Ca3Pb (Pm-3m) was studied in r2SCAN + spin-orbit coupling (remark: The undoped crystal's own electrons and holes change the coefficient by 10 μV/K or more up to 10²⁰ per cm³ at 300 K, up to 10²¹ at 600 K and up to 10²¹ at 900 K, and the second set's often at heavier doping and lower temperature too. Those values, of which some even have their sign reversed, hang on the overlap, and on giving electrons and holes the same relaxation time. r2SCAN can close a real gap. HSE06 gives these bands no gap), where its undoped conductivity over relaxation time (300 K) equals 20 ×10¹⁸ per Ω m s, its undoped conductivity over relaxation time (600 K) equals 23 ×10¹⁸ per Ω m s and its undoped conductivity over relaxation time (900 K) equals 29 ×10¹⁸ per Ω m s.